First-principles data

When AlH(CH₃)₂* on Al-terminated θ-CuAl₂(001) with 6.8 I* per nm² already present (simulation cell of 1.46 nm² in the surface plane) is calculated with rev-vdW-DF2 (remark: the surface itself rearranges; an adsorbed state may be short-lived), the nearest-neighbour H_ads–Al_surf distance is 1.69 Å, the longest aluminum-carbon bond length in the adsorbate is 1.97 Å and the r(Al–H) within the adsorbate is 1.74 Å.